Calculated properties

DFT-HSE06 predicts that the (11-20) hexagonal Ba-Ag compound BaAg2 surface [P6/mmm, hexagonal] (slab thickness = 12.0 Å) has a work function of 2.85 eV.
DFT-PBEsol predicts that the (010) surface of Ca3Pd2Sn3 [C2/m] (6.9 Å film) has a work function of 3.85 eV.
DFT-PBEsol gives the (100) orthorhombic La-Sc-Ga compound LaSc2Ga4 surface [Immm, orthorhombic] (slab thickness = 6.1 Å) a work function of 3.59 eV.
DFT-r2SCAN predicts that the (110) surface of CoPt4Ni [P4/mmm] (3.8 Å film) has a work function of 5.47 eV.
DFT-HSE06 predicts that the (110) tetragonal Rh-Pt-Al compound RhPt4Al5 surface [P4/m, tetragonal] (slab thickness = 19.1 Å) has a work function of 4.44 eV.
DFT-PBEsol gives the (100) surface plane of tetragonal YFe2Ge2 (yttrium iron germanide) [I4/mmm, tetragonal] (slab thickness = 3.9 Å) a work function of 4.29 eV.
BEEF-vdW predicts that the (110) tetragonal Ti-Mo-Pt compound Ti3Mo2Pt surface [P4/mmm, tetragonal] (slab thickness = 4.4 Å) has a work function of 4.53 eV.
BEEF-vdW gives the (100) orthorhombic Ni-Sn compound Ni5Sn surface [Cmmm, orthorhombic] (slab thickness = 3.7 Å) a work function of 4.82 eV.
DFT-PBEsol gives the (010) orthorhombic Pt-Pd compound Pt5Pd4 surface [Immm, orthorhombic] (slab thickness = 8.3 Å) a work function of 5.30 eV.
SG4 predicts that the (100) surface plane of tetragonal SrAuP (strontium gold phosphide) [I41md, tetragonal] (slab thickness = 8.5 Å) has a work function of 3.04 eV.
DFT-PBEsol predicts that the (010) orthorhombic Ba-Co-Ga compound BaCo2Ga5 surface [Immm, orthorhombic] (slab thickness = 13.7 Å) has a work function of 3.78 eV.
DFT-PBEsol predicts that the (311) surface of PtIn2 [Fm-3m] (9.6 Å film) has a work function of 4.43 eV.
PBEsol+D3(BJ) predicts that the (110) surface of In2PAs [P4/mmm] (11.1 Å film) has a work function of 4.68 eV.
DFT-r2SCAN gives a (100) film of Ir-Ni compound IrNi4 (around 8 Å thick, {310} surface in the parent cubic setting, substitutional Fe on the outermost Ni sites) (remark: doubtful) a work function of 4.47 eV.
DFT-HSE06 gives the (001) surface of NbRhNi2 [Pmmn] (4.6 Å film) a work function of 4.46 eV.
WC predicts that the (100) monoclinic Ni-Au-Sn compound Ni4Au2Sn7 surface [C2/m, monoclinic] (slab thickness = 6.6 Å) has a work function of 4.47 eV.